Calculated properties

## Zr4Ru5Ga (P4/mmm, No. 123), V_{Ga}^{0} defect, supercell of 40 atoms
PBEsol results
density of states within about 0.4 eV of the Fermi level: 0.404 states/eV per atom

## MgScPt (P31m, No. 157), In_{Mg} defect, 1/9 substitution
r²SCAN results
lattice constant a: 7.116 Å
lattice constant c: 3.892 Å
mean distance from the doped site to its 4 nearest neighbours: 2.749 Å
change in volume per atom: 0.456 %

## Zr4Mo4Si3Ge (Pm, No. 6)
PBEsol results
longitudinal speed of sound in a polycrystal: 6.591 km/s
transverse speed of sound in a polycrystal: 3.705 km/s
elastic Debye temperature: 480.7 K

## corundum-type Ga2O3(0001) surface, film thickness 6.7 Å
LDA results
electron affinity: 4.42 eV
measured: Ga2O3 (C2/m): electron affinity 4 eV (approximate)

## Hf2TaTe6 (C2/m, No. 12), isolated sheet, 2-layer-thick film
LDA results
work function: 4.77 eV

## CoAl11 (P-3m1, No. 164), Pt_{Co} defect, 1/4 substitution
r²SCAN results
density of states within about 0.4 eV of the Fermi level: 0.401 states/eV per atom
spin polarisation near the Fermi level: -7.85 %
largest spin moment on one atom: 1.053 μB

## Ta3MoGa2C2(11-20) surface (P3m1, No. 156), film thickness 7.7 Å
HISS+SOC results
calculated band gap: 0.00 eV

## Ba3VO5 (I4/mcm, No. 140), Ba_{i}^{0} defect, supercell of 36 atoms
PBE0 results
remark: doubtful
calculated widest gap near the Fermi level: 2.530 eV
calculated gap between filled and empty levels: 2.530 eV